First-principles data

When PtGe (P6$_{3}$/mmc, #194) (lattice parameters set to NiGe values) is calculated with DFT-PBEsol, the optical extinction coefficient at a wavelength of 193 nm is 1.666.